Simulation summary

layered alpha-LiAlO2 by r2SCAN → εs 11.0
BaSrW2O2N4 in #7 by r²SCANh → εs 25.5
Bi2In3Sb4S12Cl3 in #12 by r²SCAN+rVV10 → εs 63.8
NaAgTa2N4 in #164 by HSE06 → εs 352.3
ZrTi3O8 in #3 by HSE06 → εs 63.4
lithium niobite (LiNbO2) by r2SCAN → εs 14.8
CsCuZnTiSe4 in #3 by HSEsol → εs 6.5
AlBO3 in #9 by r2SCAN → εs 6.1
CuTa2O6 in #14 by r²SCAN+U, with HSE06's ε∞ → εs 31.2
CuBe3GaO5 in #156 by r2SCAN → εs 8.9
Li2TiMoO6 in #146 by r²SCANh → εs 21.9
Mg4BeSi10O25 in #13 by r2SCAN → εs 4.3